Within scalar-relativistic LDA, an isolated neutral F–La atom pair (lowest electronic state found, relative to the separate atoms) (remark: not checked against measurements) is found to have a pair potential V(r) at r = 0.2 Å of 8995.8 eV, a pair potential V(r) at r = 0.25 Å of 5520.7 eV, a pair potential V(r) at r = 0.3 Å of 3647.3 eV, a pair potential V(r) at r = 0.4 Å of 1788.1 eV, a pair potential V(r) at r = 0.45 Å of 1283.7 eV and a pair potential V(r) at r = 0.5 Å of 941.1 eV.

A surface Ti atom (bonded to 5 N, and to N of the adsorbate; 0.1 Å below the adsorbate-free surface's top heavy atom) beside intact adsorbed SiMe3(NMe2) on bare TiN(100) (coverage 0.86 per nm²) was studied in r²SCAN+rVV10, where its length of the shortest titanium–nitrogen bond equals 2.08 angstrom, its d_max(Ti–N) equals 2.13 angstrom and its Ti–N bond length to the adsorbate equals 2.53 angstrom.

Within HSE06 on r²SCAN geometries, a Zn atom (bonded to 4 O; 3.46 Å from the defect) at an O vacancy holding one H (charge -1; as H on metal; the missing O was bonded to 3 In and 1 Ga; nearest metals In at 1.6 Å, In at 1.8 Å, In at 2.2 Å, Zn at 3.5 Å and Ga at 3.6 Å) in a-InGaZnO4 (remark: such values missed their lab check; a learned potential made the glass; metals trap two of the electrons, and in HSE06 such forms are almost never as stable as charge +1) is found to have a C_Q (e²qQ/h) of ⁶⁷Zn of -14.9 MHz.

Within transition-state theory on rev-vdW-DF2//r²SCAN+rVV10, bis(acetylacetonato)dioxomolybdenum adsorbed on a full inhibitor layer of acetylacetone (enol) (bound by Hacac → C5H7O2* + ½ H2; 3.3 per nm²) on bare Mo(110) (1.54 nm² cell) (remark: not checked against measurements; with estimated vibrations) is found to have a kB T² d ln k_des/dT for molecular desorption at 250 °C of 0.65 eV, a 150 °C rate constant for desorption as the intact molecule, as log10(k/s⁻¹) of 10.7 and a 250 °C rate constant for desorption as the intact molecule, as log10(k/s⁻¹) of 12.3.

Within DFT-r2SCAN, w-Al0.75Sc0.25N:Ga with Ga at 8.33% of cation sites ((0001) film at -3% biaxial strain, one quasi-random Al32Sc12Ga4N48 cell, single domain) (remark: not checked against measurements) is found to have an elastic constant C11 of 362 GPa, an elastic constant C12 of 173 GPa, an elastic constant C13 of 133 GPa, an elastic constant C33 of 335 GPa and an elastic constant C44 of 83 GPa.

Within DFT-HSE06, an interstitial titanium atom in monoclinic hafnium(IV) oxide (net spin 0 μB at charge +2 and 1 μB at charge +1) (remark: the spin is unsure; a lower electronic state was found; the host also self-traps holes; such energies were too low in their lab check) is found to have a vertical luminescence energy for valence-band hole capture, initial defect charge +1 of 3.28 eV and a vertical absorption energy for exciting a valence band electron to the defect at charge +2 of 5.00 eV.

Within r²SCAN on r²SCAN+rVV10 geometries, a Br atom (in Br2Si; bonded to Si, and to Ir of the surface) of reacted SiBr4 (split into Br2Si (on Ir) and 2 × Br (on Ir)) on bare Ir(111) (coverage 0.98 per nm²) (remark: other products may be lower) is found to have an initial-state Bader charge of Br (no core hole) of -0.48 e, a final-state Bader charge of Br, including the core-hole charge of 0.00 e and a Bader electrons gained by the adsorbate upon core-hole creation (overestimates the charge transfer) of 0.82.

Within DFT-PBEsol, the [001] symmetric tilt grain boundary Σ17(530) of body-centred cubic Ta (remark: not checked against measurements) is found to have a W_sep of 4.13 J/m^2.

Within DFT (LDA), w-Al0.67Sc0.33N:Ga with Ga at 8.33% of cation sites ((0001) film at +1% biaxial strain, one quasi-random Al28Sc16Ga4N48 cell) (remark: the same calculation in r2SCAN+rVV10 missed its lab check) is found to have a kt2 (electromechanical coupling) of 31.7 %.

Within ωB97M-V//ωB97X-D3(BJ), anion dissociation (TaHF3⁻ → TaF3 + H⁻, gas phase) (remark: not checked against measurements) is found to have a dissociation energy at 0 K of 3.04 eV.

Within DFT-r2SCAN, H interstitial close to the Si(111)/SiO2 interface (0.1 Å into the amorphous SiO2 from interface 2, bonded to 2 Si at charge +1, bonded to 1 Si at charge -1) (remark: one site in one model; the same calculation in HSE06 missed its lab check) is found to have an Et − Ev (+1/-1), Si of 0.64 eV.

A Zn atom (bonded to 5 O; 3.29 Å from the defect) at an O vacancy holding one H (charge +1; as H on metal; the missing O was bonded to 1 Ga and 3 Zn; nearest metals Zn at 1.8 Å, Zn at 1.9 Å, Zn at 2.3 Å, Ga at 2.8 Å and Zn at 3.3 Å) in amorphous 1:3:6 indium-gallium-zinc oxide was studied in HSE06 on r²SCAN geometries (remark: such values missed their lab check; a learned potential made the glass), where its C_Q (e²qQ/h) of ⁶⁷Zn equals 14.1 MHz.

PtTl2 (I4/mcm) (r2SCAN structure) was studied in DFT-PBEsol, where its mean Fermi velocity vF equals 7.97 ×10⁵ m/s.

An isolated [100] wire in vacuum, 0.58 nm in diameter, of rhodium aluminide (RhAl) (Pm-3m) (6 atoms per repeat, as Al3Rh3, 300 K, current along the wire) was studied in PBEsol on rescaled r²SCAN geometries (remark: not checked against measurements), where its conductance in the ballistic limit (Fermi energy shifted by -0.2 eV) equals 3.85 G₀, its conductance in the ballistic limit (Fermi energy shifted by -0.1 eV) equals 3.12 G₀, its conductance in the ballistic limit (Fermi energy shifted by +0.1 eV) equals 3.73 G₀ and its conductance in the ballistic limit (Fermi energy shifted by +0.2 eV) equals 3.07 G₀.

The reaction Zn(C2H5)2(g) → ZnC2H5* + C2H5* (dissociative adsorption) at the two atoms of one dimer (bare As and bare As) on clean GaAs(001)-c(4×4)β (the dimer is the middle one of its block, 1.28 nm² cell) was studied in RPBE//r²SCAN+rVV10 (remark: r2SCAN+rVV10 missed its lab check on barriers; other bonds change too; the saddle covers only part of the step), where its ΔE‡ (from the adsorbed state) equals 1.25 eV and its ΔETS with reactants at infinite separation as reference equals 1.68 eV.

Within r²SCAN+rVV10, Hf0.5Zr0.5O2:Mg (Pca2₁, 3.12% cation-site substitution, 1.56% of O sites vacant for charge balance) (clamped to the polar phase's (001) plane at -1% biaxial strain, in its own lowest orientation, one quasi-random Zr16Hf15MgO63 cell) (remark: not checked against measurements) is found to have a shortest edge length of the pseudo-cubic unit cell of 4.988 angstrom, an intermediate pseudocubic lattice parameter of 5.107 angstrom and a longest pseudocubic lattice constant of 5.189 angstrom.

the gas-phase reaction [BHCl2]2 → 2 BHCl2 was studied in r²SCAN-D4//PBE0-D3(BJ) (remark: not checked against measurements), where its ΔH_diss at 298 K equals 22.6 kJ/mol.

Within DFT-HSE06, an O vacancy in a stack of monoclinic HfO2(001) between Ti3AlC(001) electrodes (7.4 Å from the electrode's outer plane at interface 1, in the monoclinic HfO2, at a site bonded to 3 Hf, 7.5×10¹³ per cm²) (remark: one site in one model; includes a false magnetism of the electrode; not checked against measurements) is found to have a ΔEf at the gate-electrode Fermi level, O2 molecules as reference of 6.55 eV, a reaction energy for O scavenging from this site by the electrode, interstitial incorporation in its interior (negative = exothermic) of 2.56 eV, an energy cost of moving oxygen from this site into an existing carbon vacancy in the electrode (negative when favourable) of 1.29 eV and a ΔE for O transfer from this site to the nearest interface (negative = exothermic) of 1.19 eV.

gaseous AlMePh (name: methyl(phenyl)aluminium) was studied in ωB97X-D3(BJ), where its Al partial atomic charge (Hirshfeld) equals 0.37 e, its methyl ligand Hirshfeld charge q(Me) equals -0.18 e, its Hirshfeld charge on the phenyl ligand equals -0.19 e, its unpaired spin population on aluminum from Hirshfeld analysis equals 0.79, its Hirshfeld spin population on the methyl ligand equals 0.10 and its Hirshfeld spin population on the phenyl ligand equals 0.10.

Within transition-state theory on r²SCAN+rVV10, bis(dimethylamino)dimethylsilane adsorbed on amorphous Ta2O5 with 4.7 OH/nm² (1.27 nm² cell) (remark: not checked against measurements; one patch of a glass that a learned potential made; the slab has a lower form) is found to have a kB T² d ln k_des/dT for molecular desorption at 250 °C of 1.35 eV, a log10 of the pre-exponential for desorption of the adsorbed molecule without reaction, in s⁻¹, at 250 °C of 20.3, a 150 °C rate constant for desorption as the intact molecule, as log10(k/s⁻¹) of 4.2, a 250 °C rate constant for desorption as the intact molecule, as log10(k/s⁻¹) of 7.3, a 350 °C rate constant for desorption as the intact molecule, as log10(k/s⁻¹) of 9.4 and a 450 °C rate constant for desorption as the intact molecule, as log10(k/s⁻¹) of 10.8.

CF2 adsorbed on hydroxylated bixbyite In2O3(111) with 3.4 × 10¹⁴ bridging OH per cm² (coverage 0.56 per nm², intact) was studied in r²SCAN+rVV10 (remark: electrons probably enter the slab's conduction band, so it's sensitive to the cell and method; a lower structure may have been missed; a bond of the surface opens), where its total Bader charge summed over the adsorbate atoms, net of nuclear charge equals 1.03 e and its change in vacuum level on adsorption equals -0.16 eV.

Within DFT-HSE06, an O vacancy near the interface of SiO2 on the ±c polar faces of 4H-SiC (1.7 Å into the amorphous SiO2 from interface 2, the C face, (000-1), of 4H-SiC against SiO2, at a site bonded to 2 Si) (remark: one site in one model; this method missed its lab check) is found to have a Fermi-contact term A_iso for Si-29, atom of highest spin density, q = -1 of -1029.3 MHz.

Chlorine on the arsenic site in ZB indium monoarsenide was studied in DFT-HSE06 (remark: this method missed its lab check), where its maximum stable charge state, q_max equals 2 e and its minimum stable charge q_min equals 0.00 e.

the gas-phase silylation SiH2Cl2 + SiH2Cl2 → SiHCl2SiHCl2 + H2 was studied in PW6B95-D3(BJ)//ωB97X-D3(BJ) (remark: not checked against measurements), where its activation enthalpy ΔH‡ at 298 K for the singlet pathway from isolated reactants equals 263.2 kJ/mol.

Within ωB97M-V//r²SCAN+rVV10, the etch step (*O)2Si(OH)2 + H2O(g) + H2O(g) → (*O)Si(OH)3 + *OH + H2O(g) (H2O breaking the Si-O back bond, with a second H2O as the proton's relay; once the site has reacted with 1 H2O) on SiO2(101) (α-cristobalite) with a surface hydroxyl density of 4.9 nm⁻² in the form of single silanols (1.63 nm² cell) (remark: not checked against measurements) is found to have a co-adsorption energy of both molecules before reaction (negative if bound) of -1.27 eV, an E_rxn, isolated reactants to isolated products of -0.13 eV, a reaction energy ΔE = E(separated products) − E(separated reactants), best site found of -0.22 eV, an energy of reaction from the isolated reactants to the adsorbed products, without desorption of -0.73 eV and a desorption energy of the product molecule of 0.60 eV.

the product complex of the gas-phase ligand exchange MoO2(acac)2 + AlH3 → MoH(O)2(acac) + AlH2(acac) (singlet; acac: acetylacetonate) was studied in ωB97X-V, where its bond length d_Mo–Al of the additional bond between the two reacting species equals 2.92 angstrom, its Mayer bond index of the additional Mo–Al bond joining the two reactants equals 0.23, its bond length d_Mo–H of the additional bond between the two reacting species equals 2.05 angstrom, its Mayer bond index of the additional Mo–H bond joining the two reactants equals 0.39, its bond length d_O–Al of the additional bond between the two reacting species equals 2.00 angstrom and its Mayer bond index of the additional O–Al bond joining the two reactants equals 0.49.

HfO2:Sr (Pca2₁, 3.12% cation-site substitution, 1.56% of O sites vacant for charge balance) ((111) film at 0% biaxial strain, one quasi-random Hf31SrO63 cell, uniform polarization reversal with the polar and spacer layers swapping roles) was studied in r²SCAN+rVV10, where its mean anion displacement between the two polarization states, relative to the cations equals 0.543 angstrom and its Z* of an anion averaged over its travel equals -1.95 e.

Within rev-vdW-DF2, the reaction Pt(CH3)2* + H* → Pt(CH3)* + CH4* on Si-terminated PtSi(011) (axes b < a < c) (remark: a much lower path may exist) is found to have a r(Pt···C) of the scissile bond in the transition structure of 2.21 angstrom, a C-H bond length in the transition state (forming bond) of 1.66 angstrom, a modulus of the imaginary harmonic frequency of the transition structure on a rigid slab of 735 cm-1, a Bader charge on the adsorbate in the transition state (net) of -0.31 e and a ZPE(TS) − ZPE(reactant state) of -0.02 eV.

Within ωB97M-V//ωB97X-D3(BJ), the EI fragmentation NbO(NH2)2 + e⁻ → [NH2]⁺ + NbO(NH2) + 2e⁻ (gas phase) (remark: not checked against measurements) is found to have a thermodynamic energy threshold E_thr at 0 K of 15.64 eV.

Within DFT-r2SCAN, Al_Cu at the (112)[1-10] symmetric tilt grain boundary in θ-CuAl2 (one antisite atom per 0.83 nm²) (remark: not checked against measurements; the fracture surfaces are metastable) is found to have a Rice-Wang change in cleavage energy per antisite atom, negative when the antisite atom embrittles, with the atom at its minimum-energy site on either fracture surface of -0.45 eV, a change in the work of separation per unit area, antisite atom at its most stable site on either fracture surface of -0.09 J/m^2 and an antisite segregation energy to the free surface relative to a substitutional site in bulk CuAl2, most stable site on either fracture surface (negative if bound) of -0.65 eV.

Within RPBE//rev-vdW-DF2, AlH2(iPr-amd) adsorbed on Al/Ni-terminated NiAl(110) (iPr-amd: N,N'-diisopropylacetamidinate) (remark: the same calculation in rev-vdW-DF2 missed its lab check) is found to have an adsorption energy (negative values indicate binding) of -1.11 eV and a formation energy relative to Al(s), CH4(g), NH3(g) and H2(g) of 6.83 eV.

Within ωB97M(2)//PBE0-D3(BJ), the gas-phase reaction AlH2Cp → AlH + CpH (remark: the same calculation in ωB97M-V missed its lab check) is found to have a ΔHr(T = 298 K) of 196.8 kJ/mol.